Crystal	Symmetry	Case	Method	Remark	Result
Ti4Co3Cu	Pmmm	+1.5% shear strain between [100] and [010]	PET-OMat-S (machine-learned potential)	-	lowest ω_opt(Γ) (< 0 if imaginary) -27.96 1/cm
Bi₂CuMnO₆	C2/m	-	r2SCAN meta-GGA	not the ground state	ΔEf -1.35 eV atom⁻¹